Computed values

In2AlGaSe4 (space group C2); hybrid DFT (HSE06); mean electron effective mass: 0.31 m_e
CdHg3S4 (space group P-43m); hybrid DFT (HSE06); calculated band gap: 0.78 eV
copper thiophosphate (space group Pmn21); hybrid DFT (HSE06); calculated band gap: 2.29 eV
1T-TiS2 (space group P-3m1), +2% uniaxial strain along [11-20], other dimensions held; r2SCAN+D3(BJ); lowest optical phonon at the zone centre (negative if imaginary): 126.8 cm⁻¹
HfAuZnIn (space group F-43m); WC (remark: doubtful); mean Fermi velocity: 4.599 10⁵ m/s
SrCaO4 (space group C2); r2SCAN+D3(BJ)-ATM; volume: 13.7 Å³/atom
MgGeN2 (space group I-42d); WC; hole mass (harmonic mean over directions): 0.544 m_e
EuAg4Sb2 (space group R-3m); DFT (PBEsol); lowest optical phonon at the zone centre (negative if imaginary): 55.12 cm⁻¹
cesium tin fluoride (space group R3c); DFT (r2SCAN); lowest optical phonon at the zone centre (negative if imaginary): 54.01 cm⁻¹; mean electronic relative permittivity: 2.556; long-wavelength refractive index (mean over directions): 1.599; birefringence (extraordinary less ordinary index): 0.000
BGaAl3As5 (space group Imm2); GFN1-xTB (tight binding); volume: 20.2 Å³/atom
TaRh2Zn (space group Fm-3m); HSEsol+SOC; calculated band gap: 0.00 eV
Sc3TiIr4 (space group P4/mmm); PBEsol+DMFT; largest lasting moment of a d shell in the paramagnet: 0.111 μB; largest instantaneous moment of a d shell: 1.540 μB; mass enhancement of the quasiparticles: 1.038